crystal & symmetry & theory & result \\
\hline
orthorhombic Mg2Ir2Al & Immm & MACE-MPA-0 (machine-learned potential) & G_VRH 52.37 GPa; polycrystalline Young's modulus (Hill) 137.3 GPa; Poisson's ratio (Voigt–Reuss–Hill average) 0.311; longitudinal sound speed in the polycrystalline material 4.623 km s⁻¹; shear sound speed (polycrystalline) 2.423 km s⁻¹; Debye temperature (elastic) 313.0 K \\
rhombohedral KHCl2 & R-3m & LDA & G_VRH 1.56 GPa; polycrystalline Young's modulus (Hill) 4.55 GPa; stiffness matrix element C11 17.30 GPa; stiffness matrix element C12 13.67 GPa; stiffness matrix element C13 15.74 GPa \\
orthorhombic HfZr2WN4 & Pmm2 & SevenNet-0 (machine-learned potential) & G_VRH 90.36 GPa; polycrystalline Young's modulus (Hill) 243.5 GPa; Poisson's ratio (Voigt–Reuss–Hill average) 0.347; longitudinal sound speed in the polycrystalline material 5.980 km s⁻¹; shear sound speed (polycrystalline) 2.891 km s⁻¹; Debye temperature (elastic) 428.1 K \\
rhombohedral CsSbTe2 & R3m & PBEsol & G_VRH 14.43 GPa; polycrystalline Young's modulus (Hill) 36.89 GPa; stiffness matrix element C11 42.78 GPa; stiffness matrix element C12 17.35 GPa; stiffness matrix element C13 19.99 GPa \\